When H at the Σ5 (001) twist grain boundary in fcc Cu (one solute atom per 0.64 nm²) is calculated with GGA-PBEsol (remark: only its sign in r2SCAN was checked against measurements), the Rice-Wang change in work of separation per solute atom, solute left in its as-cleaved position (negative if embrittling) is -0.32 eV.
We ran HSE06 ΔSCF on an O atom (bonded to 2 Zn at 1.89 to 1.96 Å and 1 In at 2.01 Å; 4.7 Å from the defect's centre; 6.3 Å into the amorphous InGaZn4O7 from the interface) at N on O's site with added H (charge 0; 6.8 Å into the amorphous InGaZn4O7 from the interface) in a stack of all-amorphous Al2O3-on-InGaZn4O7 stack (remark: atoms' shifts narrowly missed their lab check; one small model of the interface; includes a wider rearrangement of the stack) and found that its O 1s core-level shift (CLS) referenced to the same atom in the defect-free cell is -0.18 eV.
When Al(Me-amd)(C2H5)2 adsorption on the Al/Ru-terminated (110) surface of RuAl (Me-amd: N,N'-dimethylacetamidinate) is calculated with rev-vdW-DF2, the smallest bond length between Al of the adsorbate and Ru of the surface is 2.49 Å, the shortest Al(adsorbate)–Al(surface) bond length is 2.66 Å, the smallest bond length between C of the adsorbate and Ru of the surface is 2.34 Å, the smallest bond length between N of the adsorbate and Al of the surface is 2.01 Å, the smallest bond length between N of the adsorbate and Ru of the surface is 2.29 Å and the longest Al-C bond length in the adsorbate is 2.20 Å.
When Ga on Zn's site next to interstitial O in InGaZnO4 (P2/m) (with its cations ordered, net spin 0 μB at charge +1 and 1 μB at charge 0, in a metastable form at charge +1) is calculated with r²SCAN (remark: one charge is never the lowest (negative U); the pair isn't bound at some charges; one vibration describes it poorly; such barriers missed their lab check, and real ones can be far lower), the classical activation energy for hole capture at charge 0, from the CC diagram is 0.42 eV.
When a 3-atom Zn cluster on bare θ-TaN(0001), ending in Ta (unreacted with the surface) is calculated with r2SCAN+rVV10 (remark: this method missed its lab check; the program warned about an electronic state; the slab's magnetism may be an artefact; the heaped form may be barely stable, or a saddle), the heaped or upright minus flat-lying energy difference is 1.51 eV.
When the reaction CH3OH* → CH3* + OH* on Ru(10-15) precovered with 2.4 Me-amd per nm² (1.69 nm² cell, Me-amd: N,N'-dimethylacetamidinate) is calculated with harmonic transition-state theory on r2SCAN+rVV10//rev-vdW-DF2 (remark: the same calculation in rev-vdW-DF2 missed its lab check on clean surfaces' barriers), the 200 °C forward rate constant, log10(k/s⁻¹) is -0.2, the 300 °C forward rate constant, log10(k/s⁻¹) is 2.2, the 400 °C forward rate constant, log10(k/s⁻¹) is 3.9, the log10(k_rev/s⁻¹) at 300 °C, per site at unit coverages is -7.7 and the log10 of the reactive uptake coefficient at 300 °C, excluding site blocking by the layer is -7.5.
We ran RPBE//r2SCAN+rVV10 on the etch step (*N)SiF3 + HF(g) → *NH + SiF4(g) (HF breaking the last Si-N back bond, with a neighbouring group of the surface as the proton's relay; once the site has reacted with 2 HF; the site also has a dative bond to *NH2) on amorphous Si3N4 surface terminated with 4.3 NH2 and 4.3 NH per nm² (Si site, nearest neighbors before the step: F 1.61 Å, F 1.61 Å, F 1.63 Å, N 1.73 Å, N 2.15 Å, bond broken: 1.73 Å, cell area: 1.16 nm²) (remark: not checked against measurements; one patch of a glass that a learned potential made; one site of one small amorphous model; the surface is metastable, as it has a lower form) and found that its E_ads = E(surface + reactant) − E(surface) − E(reactant) is -0.53 eV.
When Mg on Si's site next to interstitial C in 4H-SiC (P63mc) (4H polytype, charge -1, spin 1/2, on the quasi-cubic site of Si, about Cs symmetry, nucleus: Mg with 5 C at 2.05 to 2.22 Å, part of the defect, 2.22 Å from the atom with the most spin) is calculated with HSE (remark: the isotropic part lacks core polarization), the ²⁵Mg principal hyperfine coupling constant of smallest magnitude is 0.77 MHz, the ²⁵Mg principal hyperfine coupling constant of intermediate magnitude is 0.86 MHz and the largest-magnitude ²⁵Mg A-tensor eigenvalue is 1.11 MHz.